Mg3CdZn2O6 [Cm], -1% biaxial strain in the (001) plane by PBEsol => energy relative to the unstrained cell 1.230 meV/atom, mean in-plane stress, positive in tension -1.564 GPa
Cs2KInI6 [Fm-3m], +2.4% biaxial strain in the (001) plane, other dimensions held by MACE-MPA-0 (machine-learned potential) => energy relative to the unstrained cell 4.135 meV/atom, mean in-plane stress, positive in tension 0.502 GPa
monoclinic MnTi2Ca2O8 [C2/m], (001)-plane biaxial strain: +1% by PET-OMat-S (machine-learned potential) => energy relative to the unstrained cell 1.366 meV/atom, mean in-plane stress, positive in tension 1.759 GPa
tetragonal Zn4RbAs3 [P4/mmm], -1.6% [110] uniaxial strain by rev-vdW-DF2 => energy relative to the unstrained cell 0.030 meV/atom, uniaxial stress, positive in tension -0.627 GPa
Sc2InN3 [P-3m1], +3% biaxial strain in the (0001) plane by LDA => energy relative to the unstrained cell 28.87 meV/atom, mean in-plane stress, positive in tension 13.01 GPa
EuBi3 [P4/mmm], -1.5% biaxial strain in the (001) plane by PBEsol (remark: doubtful: the k-mesh, or the interpolation on it, may be too coarse) => energy relative to the unstrained cell 1.650 meV/atom, mean in-plane stress, positive in tension -0.723 GPa
tetragonal RuSrO3 [I4/mcm], (001)-plane biaxial strain: +0.75% by PET-OMat-S (machine-learned potential) => energy relative to the unstrained cell 1.051 meV/atom, mean in-plane stress, positive in tension 1.767 GPa
tetragonal TiZrHf2O8 [P-42m], +1.5% [100] uniaxial strain by PBEsol => energy relative to the unstrained cell 2.173 meV/atom, uniaxial stress, positive in tension 4.484 GPa
tetragonal MoW3O12 [P4], (001)-plane biaxial strain: +1% by PET-OMAD-S (machine-learned potential) => energy relative to the unstrained cell 1.116 meV/atom, mean in-plane stress, positive in tension 1.319 GPa
CoNi3Si8 [C2/m], +1% uniaxial strain along [010] by GFN1-xTB (tight binding) => energy relative to the unstrained cell 0.283 meV/atom, uniaxial stress, positive in tension 0.608 GPa
cubic MgTe [Fm-3m], +1.5% biaxial strain in (001), no Poisson relaxation by PBEsol => energy relative to the unstrained cell 4.207 meV/atom, mean in-plane stress, positive in tension 1.702 GPa
rhombohedral PtCo3Si4 [R3], +1.2% shear deformation between [0001] and [1-100] by GFN1-xTB (tight binding) => energy relative to the unstrained cell 0.338 meV/atom, shear stress 0.695 GPa
trigonal In3Sc2YN6 [P3m1], (0001)-plane biaxial strain: -1% by PET-MAD-S 1.6 (machine-learned potential) => energy relative to the unstrained cell 3.244 meV/atom, mean in-plane stress, positive in tension -4.291 GPa
monoclinic NbScLaNaO6 [C2/m], +2% [100] uniaxial strain by PET-OMAD-S+D3(BJ) (machine-learned potential) => energy relative to the unstrained cell 3.334 meV/atom, uniaxial stress, positive in tension 4.218 GPa
tetragonal NbScBa2O6 [P4/mmm], +2% [110] uniaxial strain by PBEsol => energy relative to the unstrained cell 4.017 meV/atom, uniaxial stress, positive in tension 4.858 GPa
perovskite SnSrO3 [Pnma], -1% [010] uniaxial strain by MACE-MPA-0 (machine-learned potential) => energy relative to the unstrained cell 0.844 meV/atom, uniaxial stress, positive in tension -1.995 GPa